Formula & Space group & Method & Result \\
\hline
cadmium iodate & P2$_1$ & r²SCAN & max. piezoelectric shear coefficient d$_{shear}$ 59.4 pC/N; max. thickness-shear k² 28.5 % \\
Na$_3$SeF & Pm-3m & a symmetry test for piezoelectricity & max. piezoelectric shear coefficient d$_{shear}$ 0.0 pC/N \\
silver tantalate & R-3c & r²SCAN & max. piezoelectric shear coefficient d$_{shear}$ 79.6 pC/N; max. thickness-shear k² 15.2 % \\